Compound & Symmetry & Case & Theory & Unpaired electron number in the q = +4 state & Unpaired electron number in the q = +3 state \\
\hline
B-Ta2O5 & No. 15 & Ti interstitial & r²SCAN with HSE06 band edges & 0.00 & 1 \\